r2SCAN with HSE06 band edges predicts that substitutional F on the O site in monoclinic Bi2CuSbO6 [P21/c, No. 14] (Wyckoff position 4e (0.33, 0.72, 0.44), at the chemical potential limit most favorable to the defect) (remark: further charges may be stable) has an E_form (EF at midgap) of 0.67 eV.